Simulation summary

According to r²SCAN, delafossite ScCuO2 [#166] has a highest hole effective mass in any crystal direction of 5.87 m₀, an energy separation to the next band at the valence band maximum of 0.65 eV, a minimum energy separation to the next conduction band for states near the CBM of 1.40 eV, a minimum energy spacing between the highest and second-highest valence bands near the band edge of 0.55 eV, a larger of the average electron and hole effective masses of 2.23 m₀ and a mean effective mass ratio max(m_e*, m_h*)/min(m_e*, m_h*) of 2.98.
At the r2SCAN+rVV10 level, MgZn(OH)4 [P-3m1] (remark: or more) shows a highest hole effective mass in any crystal direction of 50 m₀.
At the r2SCAN+rVV10 level, SrNa2SbH [#51] shows a highest hole effective mass in any crystal direction of 1.77 m₀, an energy separation to the next band at the valence band maximum of 0.93 eV, a minimum energy separation to the next conduction band for states near the CBM of 0.29 eV, a minimum energy spacing between the highest and second-highest valence bands near the band edge of 0.71 eV, a magnitude of the exchange splitting of the conduction band edge of 0.00 eV and a splitting between the spin-up and spin-down valence band maxima of 0.00 eV.
At the r²SCAN level, chalcopyrite CuGaS2 [I-42d] shows a highest hole effective mass in any crystal direction of 1.05 m₀, an energy separation to the next band at the valence band maximum of 0.13 eV, a minimum energy separation to the next conduction band for states near the CBM of 1.03 eV, a minimum energy spacing between the highest and second-highest valence bands near the band edge of 0.06 eV and a larger of the average electron and hole effective masses of 0.91 m₀. Experimentally, it has a hole mass of 0.69 m_e (chalcopyrite).
According to r²SCAN, ScSbSi2Te6 [#146] has a highest hole effective mass in any crystal direction of 1.14 m₀, an energy separation to the next band at the valence band maximum of 0.65 eV, a minimum energy separation to the next conduction band for states near the CBM of 0.32 eV, a minimum energy spacing between the highest and second-highest valence bands near the band edge of 0.39 eV and a N_v*K* (electrons, r2SCAN) of 6.2.
According to r2SCAN+rVV10, Ag2TeBr6 [#148] has a highest hole effective mass in any crystal direction of 3.54 m₀, an energy separation to the next band at the valence band maximum of 0.11 eV, a minimum energy separation to the next conduction band for states near the CBM of 0.03 eV, a minimum energy spacing between the highest and second-highest valence bands near the band edge of 0.00 eV and a hole effective mass averaged in the layer plane of 2.32 m₀.
At the r2SCAN+D4 level, NbSBr2 [#5] (remark: or more) shows a highest hole effective mass in any crystal direction of 50 m₀.
At the PBE level, ZnAgPS4 [#82] shows a highest hole effective mass in any crystal direction of 1.40 m₀, a hole density-of-states effective mass of 1.99 m₀, an energy separation to the next band at the valence band maximum of 0.39 eV and a minimum energy spacing between the highest and second-highest valence bands near the band edge of 0.30 eV.